Calculated properties

We ran r2SCAN+rVV10 on HoHg(100) (Pm-3m) on top of BaCu2O2(001) (I41/amd) (remark: this method failed a lab check: work of separation) and found that its interfacial work of separation is 3.72 J/m².
When Hf3Te2(001) (I4/mmm) on top of VIr3(100) (Pm-3m) is calculated with r2SCAN+rVV10, the interfacial work of separation is 2.53 J/m², the shortest nearest-neighbor distance across the interface is 2.65 Å and the Φ(film) − Φ(substrate) is -1.11 eV.